DFT results

[WC] intermetallic HfTaIr6 (Fm-3m): DOS near EF (about ±0.2 eV) = 0.536 states/eV per atom
[r2SCAN] FeCo2Ga (Fm-3m), +0.8% biaxial strain in the (001) plane: DOS near EF (about ±0.2 eV) = 0.406 states/eV per atom, mean magnitude of the group velocity on the Fermi surface = 4.830 10⁵ m/s, spin polarization near EF = -9.31 %, largest single-site spin moment (m_max) = 2.921 Bohr magnetons, ΔE vs. the undeformed cell = 1.193 meV/atom, direction-averaged in-plane stress σip (positive for tension) = 2.076 GPa
[WC] CsCl-type MnPd, +1.2% biaxial strain in the (001) plane (remark: not the ground state): DOS near EF (about ±0.2 eV) = 0.525 states/eV per atom, mean magnitude of the group velocity on the Fermi surface = 5.239 10⁵ m/s, spin polarization near EF = -50.86 %, largest single-site spin moment (m_max) = 3.783 Bohr magnetons, MCA energy (positive for easy-axis anisotropy) = 0.049 meV/atom, volumetric magnetocrystalline anisotropy Kmc (positive for easy axis, negative for easy plane) = 0.542 MJ/m³; vs experiment: unstrained MnPd (CuAuI type, P4/mmm): ordered moment 4.4 μB (for Mn, 298 K, neutron diffraction)
[HISS] intermetallic NbV8Mo (C2/m): DOS near EF (about ±0.2 eV) = 0.961 states/eV per atom
[r2SCAN-L] IrPt3 (P4/nmm): DOS near EF (about ±0.2 eV) = 1.466 states/eV per atom
[PBEsol] intermetallic Ta2Ru4NiPt (P4/mmm): DOS near EF (about ±0.2 eV) = 0.841 states/eV per atom
[LDA] intermetallic RuRhPtAl (F-43m): DOS near EF (about ±0.2 eV) = 1.428 states/eV per atom, mean magnitude of the group velocity on the Fermi surface = 2.131 10⁵ m/s
[HSE06] SrAuCuGe2 (strontium gold copper germanide) (I-4m2): DOS near EF (about ±0.2 eV) = 0.255 states/eV per atom
[SCAN] YScSe (P4/nmm): DOS near EF (about ±0.2 eV) = 0.766 states/eV per atom
[OFR2] intermetallic CeSc2In3 (P4/mmm): DOS near EF (about ±0.2 eV) = 1.574 states/eV per atom
[PBEsol] Zn6NSbBi2 (Fm-3m) (remark: doubtful): DOS near EF (about ±0.2 eV) = 0.471 states/eV per atom
[vdW-DF3-opt2] intermetallic CaAuHg3 (I4mm), on the lattice of CaAuZn3: DOS near EF (about ±0.2 eV) = 0.380 states/eV per atom
[MGGAC] intermetallic Cu2Al3 (P-3m1), +2.4% uniaxial strain along [1-100]: DOS near EF (about ±0.2 eV) = 0.219 states/eV per atom
[HLE17] WSn2S6 (C2/m), on the lattice of WV2S6: DOS near EF (about ±0.2 eV) = 0.502 states/eV per atom
[HSE06] L12 TiPd3, -1% biaxial strain in the (111) plane: DOS near EF (about ±0.2 eV) = 0.248 states/eV per atom, mean magnitude of the group velocity on the Fermi surface = 4.064 10⁵ m/s
[HSEsol] TaCo2 (Fd-3m): DOS near EF (about ±0.2 eV) = 1.029 states/eV per atom, spin polarization near EF = 0.78 %, largest single-site spin moment (m_max) = 1.724 Bohr magnetons
[PBEsol] MgMnSi (magnesium manganese silicide) (P4/nmm), -1.2% uniaxial strain along [001]: DOS near EF (about ±0.2 eV) = 0.529 states/eV per atom, spin polarization near EF = -11.43 %, largest single-site spin moment (m_max) = 1.773 Bohr magnetons, MCA energy (positive for easy-axis anisotropy) = 0.077 meV/atom, volumetric magnetocrystalline anisotropy Kmc (positive for easy axis, negative for easy plane) = 0.826 MJ/m³, orbital contribution to the magnetic moment of the most magnetic element = 0.025 Bohr magnetons
[r2SCAN+rVV10] intermetallic Ta2CrMo (P4/mmm): DOS near EF (about ±0.2 eV) = 0.881 states/eV per atom, mean magnitude of the group velocity on the Fermi surface = 5.304 10⁵ m/s
[r2SCAN] PbCdSn2Se4 (I4/mmm): DOS near EF (about ±0.2 eV) = 0.051 states/eV per atom
[HSE06] CrAsSiO (Pmma): DOS near EF (about ±0.2 eV) = 0.220 states/eV per atom, spin polarization near EF = 29.80 %, largest single-site spin moment (m_max) = 3.333 Bohr magnetons
[GAM] intermetallic YGa2 (I4_1/amd): DOS near EF (about ±0.2 eV) = 0.498 states/eV per atom
[HSE06] LuZnSn2 (P4/nmm): DOS near EF (about ±0.2 eV) = 0.348 states/eV per atom
[HSE06] intermetallic MoNiAg2Al6 (Amm2), at 3 GPa: DOS near EF (about ±0.2 eV) = 0.187 states/eV per atom
[r2SCAN+SOC] LaNiO3 (R-3c), -1.2% uniaxial strain along [1-100] (remark: doubtful: the differences between the cells may be largely numerical noise or rounding): DOS near EF (about ±0.2 eV) = 0.297 states/eV per atom